DFT results

Sc4Sr3O9 (R3), Cd(Sc) (site 2 of 4), 1 in 8
functional: GGA-PBEsol
cell spin magnetic moment: 1 μB
largest atomic spin magnetic moment: 0.165 μB